Simulation summary

Pb2Se3 (C2/c, no. 15) by PBEsol → energy of formation -0.34 eV per atom
OsO4 (osmium tetraoxide) (I-42m, no. 121), at 4 GPa by ωB97X → calculated smallest direct gap 9.473 eV